Computed values

| Compound | Symmetry | Method | Result |
|---|---|---|---|
| NaBH4 | P42/nmc | r2SCAN+rVV10 | pressure coefficient of the mean refractive index 15.00 10⁻³ per GPa; stress-optical constant C_max 3.3 per TPa; max. AOFM for longitudinal acoustic waves 3.10 10⁻¹⁵ s³/kg; max. Brillouin FOM (n⁷p²/ρv) 156.7 10⁻⁹ m² s/kg |
| orthorhombic CuLa2 | Pnma, #62 | isotropic Eliashberg theory in PBEsol | T_c (isotropic Migdal–Eliashberg) 4.1 K |